Compound & Case & Theory & Remark & Magnitude of the ⁶⁷Zn quadrupole coupling constant C_Q, averaged over 5 sites where the metal is Zn [MHz] & Smallest absolute ⁶⁷Zn quadrupole coupling constant C_Q among 5 sites occupied by Zn [MHz] & Largest absolute ⁶⁷Zn NQCC (C_Q) of 5 sites with Zn in that position [MHz] & Spread (1 s.d.) in the absolute value of the nuclear quadrupole coupling constant C_Q of ⁶⁷Zn among 5 sites where the atom is zinc [MHz] \\
\hline
low-density a-InGaZnO$_{4}$ (ρ = 5.24 g/cm³) & metal with a share of the trapped electrons at interstitial H (charge -1; with two electrons trapped on metals) & LAK on r²SCAN geometries & such values missed their lab check; a learned potential made the glass; some sites may ionize in a larger cell; most sites include a lasting rearrangement of the glass; most sites are probably less stable than at charge +1 & 25.1 & 10.7 & 42.4 & 11.8 \\